Computed values

formula & space group & method & remark & ΔH_f [eV/atom] \\
\hline
Ta4Nb3C7 & R-3m & PBEsol & - & -0.67 \\
Zr6AlSb & C2/m & PBEsol & - & -0.34 \\
ordered W₀.₂Mo₀.₈ & I4/mmm & PBE & - & 0.34 \\
ordered ZnIn₀.₅Al₁.₅O₄ & Cm & PBEsol+D3(BJ) & doubtful: it includes the strain energy of another functional's geometry & -2.38 \\